First-principles data

ZrMo2 in I41/amd, neutral Zr vacancy, under -0.8% of biaxial strain in the (001) plane, 24-atom cell by LDA => density of electronic states g(E) within roughly 0.4 eV on either side of the Fermi level 0.864 states/eV per atom
Na6GeSe in P-6m2, neutral Na vacancy (3-fold site), 24-atom cell by PBEsol => density of electronic states g(E) within roughly 0.4 eV on either side of the Fermi level 0.222 states/eV per atom
TaMoS4 in P-6m2, hexagonal, As_S (next to 3 Ta), As doping level: 25% by PBE+D3(BJ) (remark: doubtful) => density of electronic states g(E) within roughly 0.4 eV on either side of the Fermi level 0.274 states/eV per atom
TiGeSi in Fdd2 by PBEsol => density of electronic states g(E) within roughly 0.4 eV on either side of the Fermi level 0.362 states/eV per atom
covellite CuS in P63/mmc, hexagonal by LDA => density of electronic states g(E) within roughly 0.4 eV on either side of the Fermi level 0.327 states/eV per atom
ordered TaW0.5Mo0.5P2 in Cm, monoclinic, Mo_Ta[0] (site 1 of 2), cell size N_atoms = 24 by PBEsol => density of electronic states g(E) within roughly 0.4 eV on either side of the Fermi level 0.429 states/eV per atom
alpha-MgPd3 in I4/mmm by r²SCAN (remark: doubtful) => density of electronic states g(E) within roughly 0.4 eV on either side of the Fermi level 0.663 states/eV per atom
RuCu2Al6 in P-3m1, trigonal, Ni_Cu, sublattice concentration 1/8 by PBEsol => density of electronic states g(E) within roughly 0.4 eV on either side of the Fermi level 0.392 states/eV per atom